crystal & space group & system & functional & density of states within about 0.4 eV of the Fermi level [states/eV per atom] \\
\hline
HfZr3N4 & P-3m1 & at 8 GPa & r²SCAN+rVV10 & 0.242 \\
SrVP2 & Cmce & - & rSCAN & 0.499 \\